First-principles data

| compound | case | theory | remark | result |
|---|---|---|---|---|
| aminated (001) surface of monoclinic HfO2 with bridging NH2 and OH densities of 3.8 and 3.8 nm⁻², respectively | reaction MoO2Cl2 → MoO2Cl* + Cl*, 1.06 nm² surface unit cell | rev-vdW-DF2//r²SCAN+rVV10 | not checked against measurements; the slab has a lower form | ΔE, separated reactants → adsorbed products -1.00 eV |
| a-SiO2 (4.1 OH/nm²) | reaction [C2F3O2]* + HfCp(NMe2)3 → NMe2* + [C2F3O2]Hf(C5H5)(NMe2)2 (HfCp(NMe2)3 = (cyclopentadienyl)tris(dimethylamido)hafnium) at a full inhibitor layer of CF3COOH (bound by CF3COOH + OH* → C2O2F3* + H2O; 3.4 per nm²), 1.45 nm² surface unit cell | r²SCAN+rVV10 | not checked against measurements; one patch of a glass that a learned potential made; the slab has a lower form | ΔE, separated reactants → adsorbed products -1.28 eV |
| clean (110) facet of W | reaction HfCp2Me2 → Hf(C5H5)2Me* + Me* (HfCp2Me2 = bis(cyclopentadienyl)dimethylhafnium) at a full inhibitor layer of aniline (bound by aniline → C6H6N* + ½ H2; 2.7 per nm²), less one molecule per cell,, 1.48 nm² surface unit cell | optB88-vdW//r²SCAN+rVV10 | not checked against measurements | ΔE, separated reactants → adsorbed products -0.79 eV |
| TiN(111) with θ(O) = 1 at the next N sites and θ(H) = 1/3 on top of the O | reaction O-H* + Mo(NtBu)2(NMe2)2 → O-Mo(NtBu)2(NMe2)* + HNMe2 (with further changes of bonds; Mo(NtBu)2(NMe2)2 = bis(tert-butylimido)bis(dimethylamido)molybdenum), 1.62 nm² surface unit cell | r²SCAN+rVV10 | not checked against measurements; other bonds change too | energy of the separated products relative to the separated reactants -2.03 eV |